PET-OMat-S (machine-learned potential) predicts that Sr₃Al₂Ge₂ [Immm, #71] has a formation energy from the elements of -0.51 eV per atom.
DFT-PBEsol gives α-CuAlBr₄(101) surface (10.0 Å film) a surface energy σ of 0.08 J m-2.
DFT-r2SCAN predicts that neutral antisite Fe on the Co sublattice in Fe₆CoSi [P4/mmm, #123] (32-atom cell, from the pure elements) has a formation energy E_f of 0.33 eV.
r2SCAN+D4+SOC predicts that AuAg₄Al [Cmmm, #65] has a N(E) within ~0.4 eV of EF of 0.282 states/eV per atom.